Compound, Space group, System, Method, Remark, Result
V5GaAl2(100) slab, I4/mmm, 3.7 Å thick film, BEEF-vdW, -, "near-Fermi-level density of states (DOS, window half-width ≈ 0.2 eV) 1.286 states/eV per atom"
Y2RhSn, P21/m, "(100) surface, 17.4 Å film", r2SCAN+D3(BJ), -, "near-Fermi-level density of states (DOS, window half-width ≈ 0.2 eV) 0.628 states/eV per atom"
Hf4RhPd, Cmmm, "(100) surface, 4.6 Å film", r2SCAN, -, "near-Fermi-level density of states (DOS, window half-width ≈ 0.2 eV) 0.947 states/eV per atom"
FePtPdNi, I-4m2, -, HSE06, -, "near-Fermi-level density of states (DOS, window half-width ≈ 0.2 eV) 0.297 states/eV per atom; spin polarization near EF -43.49 %; largest on-site spin moment 3.641 Bohr magnetons"
Ti5In2Sn(100) slab, I4/mmm, 8.3 Å thick film, PBEsol, -, "near-Fermi-level density of states (DOS, window half-width ≈ 0.2 eV) 1.190 states/eV per atom"
MgPd5Ag4(101) slab, P4/mmm, 6.2 Å thick film, PBEsol, -, "near-Fermi-level density of states (DOS, window half-width ≈ 0.2 eV) 0.501 states/eV per atom"
RuWO5(100) slab, Pmma, 5.8 Å thick film, mBEEF, -, "near-Fermi-level density of states (DOS, window half-width ≈ 0.2 eV) 0.587 states/eV per atom"
Zr4TiN5, I4/m, "(110) surface, 20.1 Å film", HSE06, -, "near-Fermi-level density of states (DOS, window half-width ≈ 0.2 eV) 0.343 states/eV per atom"
RhNi3Si2(110) slab, Pmc21, 9.6 Å thick film, r2SCAN, -, "near-Fermi-level density of states (DOS, window half-width ≈ 0.2 eV) 0.519 states/eV per atom"
BaCu4P2(110) slab, C2/m, 11.4 Å thick film, MS0, -, "near-Fermi-level density of states (DOS, window half-width ≈ 0.2 eV) 0.319 states/eV per atom"
RuRh4, I4/m, "(001) surface, 5.7 Å film", LDA, -, "near-Fermi-level density of states (DOS, window half-width ≈ 0.2 eV) 1.481 states/eV per atom"
ZrPtZnIn, F-43m, -, HSE06, -, "near-Fermi-level density of states (DOS, window half-width ≈ 0.2 eV) 0.330 states/eV per atom; average vF 6.829 10⁵ m/s"
FeIr5In4(110) slab, P4/mmm, 8.5 Å thick film, HSE06, -, "near-Fermi-level density of states (DOS, window half-width ≈ 0.2 eV) 0.369 states/eV per atom; spin polarization near EF -1.49 %; largest on-site spin moment 3.630 Bohr magnetons"
TiCoGe, -, "(10-10) film, about 10 Å thick (on the ordered crystal's own axes), with Ni for the outermost Co", HSE06, -, "near-Fermi-level density of states (DOS, window half-width ≈ 0.2 eV) 0.619 states/eV per atom"
Ti3Cu2O, P4132, "(001) surface, 6.6 Å film", r2SCAN, -, "near-Fermi-level density of states (DOS, window half-width ≈ 0.2 eV) 0.955 states/eV per atom"
MgIrRhAl(110) slab, F-43m, 8.5 Å thick film, r2SCAN+SOC, doubtful, "near-Fermi-level density of states (DOS, window half-width ≈ 0.2 eV) 0.517 states/eV per atom"
TaW2(001) slab, C2/m, 12.1 Å thick film, r2SCAN, -, "near-Fermi-level density of states (DOS, window half-width ≈ 0.2 eV) 0.642 states/eV per atom"
BaCuZn2(11-20) slab, R-3m, 6.4 Å thick film, PBEsol, -, "near-Fermi-level density of states (DOS, window half-width ≈ 0.2 eV) 0.747 states/eV per atom"
Ti2Rh, I4/mmm, "(001) surface, 19.4 Å film", optB86b-vdW, -, "near-Fermi-level density of states (DOS, window half-width ≈ 0.2 eV) 1.075 states/eV per atom"
ScHfP2(10-10) slab, R-3m, 5.3 Å thick film, r2SCAN, -, "near-Fermi-level density of states (DOS, window half-width ≈ 0.2 eV) 0.685 states/eV per atom"
MgY2Se3(100) slab, I4/mmm, 7.9 Å thick film, PBEsol, -, "near-Fermi-level density of states (DOS, window half-width ≈ 0.2 eV) 0.501 states/eV per atom"
HfAg, -, "slab cut parallel to the (001) plane, ≈13 Å thick, Hf → Ta substitution at the outermost Hf sites", HSE06, -, "near-Fermi-level density of states (DOS, window half-width ≈ 0.2 eV) 0.502 states/eV per atom"
MgPtAgGa, F-43m, -, BLYP, -, "near-Fermi-level density of states (DOS, window half-width ≈ 0.2 eV) 0.306 states/eV per atom; average vF 10.62 10⁵ m/s"
Ba5ZnIn2, -, "(010) film, about 7 Å thick (on the ordered crystal's own axes), with La for the outermost Ba", PBEsol, -, "near-Fermi-level density of states (DOS, window half-width ≈ 0.2 eV) 1.403 states/eV per atom"
Sc2SiS(11-20) slab, R-3m, 9.2 Å thick film, r2SCAN+rVV10, -, "near-Fermi-level density of states (DOS, window half-width ≈ 0.2 eV) 0.580 states/eV per atom"
CaCuSn, P4/nmm, "(100) surface, 8.9 Å film", PBEsol, -, "near-Fermi-level density of states (DOS, window half-width ≈ 0.2 eV) 0.659 states/eV per atom"
Au4In2Sb(11-20) slab, R-3m, 7.2 Å thick film, HSE06, -, "near-Fermi-level density of states (DOS, window half-width ≈ 0.2 eV) 0.320 states/eV per atom"
C14 Laves phase LuRe2(10-10) slab, -, 9.2 Å thick film, r2SCAN, -, "near-Fermi-level density of states (DOS, window half-width ≈ 0.2 eV) 0.572 states/eV per atom"
MnAsS4, C2/m, "2D slab, 2-layer", HSEsol, -, "near-Fermi-level density of states (DOS, window half-width ≈ 0.2 eV) 0.138 states/eV per atom; spin polarization near EF -15.19 %; largest on-site spin moment 3.143 Bohr magnetons"
NbW2Mo3(010) slab, Cmmm, 19.0 Å thick film, r2SCAN, -, "near-Fermi-level density of states (DOS, window half-width ≈ 0.2 eV) 0.800 states/eV per atom"
SrIr2Ge2, I4/mmm, "(100) surface, 6.3 Å film", HISS, doubtful, "near-Fermi-level density of states (DOS, window half-width ≈ 0.2 eV) 0.384 states/eV per atom"
BaMnP, P4/nmm, -, PBEsol, -, "near-Fermi-level density of states (DOS, window half-width ≈ 0.2 eV) 0.658 states/eV per atom; spin polarization near EF -27.08 %; G_Hill 16.75 GPa; E_VRH 43.52 GPa; elastic stiffness constant C11 103.3 GPa; elastic stiffness constant C12 39.38 GPa"